Simulation summary

Within r²SCAN, the (110) surface of VSnO4 (space group I41md) (9.2 Å film) is found to have a magnetic moment of 0.17 μ_B/atom. Substitutional tellurium on the bismuth site in K₄ZnBi₂ (space group C222₁) (site fraction 1/8) was studied in PBEsol, where its ΔE_sub equals -0.61 eV. A film, in (001) orientation, of gadolinium phosphide (thickness ≈ 8 Å) was studied in r²SCAN, where its density of states within about 0.2 eV of the Fermi energy equals 0.055 states/eV per atom, its DOS spin polarization near EF equals 70.43 % and its maximum atom-resolved spin moment equals 6.792 μ_B. Within vdW-DF2, a neutral Si interstitial in Ge2Si3 (space group I-4m2) (30-atom cell, Ge-rich) (remark: doubtful: it includes the strain energy of another functional's geometry) is found to have a formation enthalpy of 5.19 eV. Within HSE06, substitutional rhenium on the indium site in orthorhombic lanthanum indate (25% Re substitution) is found to have an a-axis lattice constant of 5.987 Å, a unit-cell parameter b of 8.105 Å, a unit cell dimension c of 5.647 Å, an average distance from the dopant site to its 6 nearest neighbors of 2.102 Å and a relative change in mean atomic volume of -2.120 %. Within HISS, the ScAsSe(001) surface (space group Pnma) (13.6 Å thick film) (remark: doubtful: it includes the strain energy of another functional's geometry) is found to have a surface energy γ of 0.66 J m-2. Ti₂V₂C₃ (space group C2/m) was studied in r²SCAN (remark: doubtful: it includes the strain energy of another functional's geometry), where its formation energy per atom equals -0.86 eV atom⁻¹. Within HISS, the BaReF₆(112̄0) surface (space group R3̄m) (7.5 Å thick film) is found to have a magnetic moment of 0.38 μ_B/atom. Ti₂TaMo₃ (space group P3m1) was studied in EAM (force field), where its K0 equals 181 GPa. Within PBEsol, CsK₃NiO₄ (space group Cm) is found to have a formation energy per atom of -1.13 eV atom⁻¹. Nb substituting for W (next to 3 Mo, 4 Ta and 7 W) in Ta2W4Mo (space group R-3m) (1 in 16) was studied in r²SCAN, where its ΔE_sub equals 0.13 eV. Within mBEEF, a neutral bismuth-on-antimony antisite in Ag₄BiSb (space group F4̄3m) (48-atom simulation cell, with respect to the elemental phases) (remark: doubtful: it includes the strain energy of another functional's geometry) is found to have a formation enthalpy of -0.29 eV. LaCoZn (space group P-62m) was studied in PBEsol, where its formation energy per atom equals -0.17 eV atom⁻¹. Ti₂WGe₂ (space group P4/mbm) was studied in r²SCAN, where its density of states within about 0.4 eV of the Fermi energy equals 0.408 states/eV per atom. Cr substituting for Cu (site 1 of 2) in kesterite Cu2ZnSnSe4 (space group I-4) (1 in 8) was studied in PBEsol, where its ΔE_sub equals 0.97 eV. the InGaTe₃(001) surface (space group P2₁/c) (5.5 Å thick film) was studied in HSE06, where its surface energy γ equals 0.13 J m-2. Within LDA, the neutral titanium vacancy in TiAl₂ (space group I4/mmm) (27-atom supercell, Ti-rich conditions) (remark: doubtful: it includes the strain energy of another functional's geometry) is found to have a formation enthalpy of 1.95 eV. A film, in (101̄1) orientation, of AlP₃ (t ≈ 10 Å, outermost Al atoms replaced with In) was studied in HISS (remark: doubtful: this k-mesh is coarse for a metal), where its ionisation energy equals 4.42 eV. Within SOGGA, the neutral phosphorus vacancy (next to 2 Al and 2 Ga) in Ga₄Al₂N₃P₃ (space group P2) (24-atom simulation cell, with respect to the elemental phases) is found to have a formation enthalpy of 1.16 eV. ordered SrSe₀.₈Te₀.₂ (space group I4/m) was studied in MACE-MPA-0 (machine-learned potential), where its lowest optical phonon frequency at Γ (imaginary shown as negative) equals 62.09 cm⁻¹. Within r²SCAN, Sc₃ZnO (space group P6₃/m) is found to have an a-axis lattice constant of 6.133 Å and a unit cell dimension c of 5.134 Å. Substitutional hafnium on the yttrium site (14-fold site) in Y₃ZrRh₄ (space group P4/mmm) (site fraction 1/12) was studied in mBEEF, where its density of states within about 0.4 eV of the Fermi energy equals 0.584 states/eV per atom. A neutral Cu interstitial in SrVZnF6 (space group P312) (27-atom cell) was studied in r²SCAN, where its total spin moment ms of the cell equals 8 μ_B and its maximum atom-resolved spin moment equals 2.302 μ_B. A neutral nickel-on-magnesium antisite in MgRuNiGa (space group F4̄3m) (32-atom supercell) was studied in r2SCAN+rVV10, where its density of states within about 0.4 eV of the Fermi energy equals 0.449 states/eV per atom.